Calculated properties

Q: What does HSE06 give for Cd4OS3 (I-42m)?
A: The electron Fermi-surface complexity factor calculated with the HSE06 hybrid functional is 0.9, the HSE06 electron effective mass along the lightest direction is 0.16 m0, the HSE06 electron effective mass along the heaviest direction is 0.17 m0, the assured n-type complexity factor calculated with the HSE06 hybrid functional is 0.9, the assured m*_DOS,e (HSE06) is 0.16 m0 and the smallest HSE06 direct gap between the first and second conduction bands near the band edge (up to 5 eV) is 3.07 eV.

Task: estimate the HSE06 result for MgHgTe2 (I-42d).
Answer: electron Fermi-surface complexity factor calculated with the HSE06 hybrid functional 0.9, HSE06 electron effective mass along the lightest direction 0.13 m0, HSE06 electron effective mass along the heaviest direction 0.13 m0, smallest HSE06 direct gap between the first and second conduction bands near the band edge 1.23 eV, assured n-type complexity factor calculated with the HSE06 hybrid functional 0.9 and assured m*_DOS,e (HSE06) 0.12 m0